crystal	space group	method	atomic volume [Å3/atom]
Y3InS	Pnma	r2SCAN+rVV10	25.9
rhombohedral YSc$_3$Au$_4$	R-3m, no. 166	r2SCAN meta-GGA	20.4